Task: estimate the DFT-LDA result for a S atom occupying a Se lattice site in MoSeTe [No. 164] (substituted fraction x = 1/8) (remark: doubtful: it includes the strain energy of another functional's geometry).
Answer: substitution energy -0.62 eV

Q: What does PET-MAD-S 1.6 (machine-learned potential) give for a two-dimensional structure of TiPtSe2STe?
A: The formation energy per atom is -0.78 eV per atom.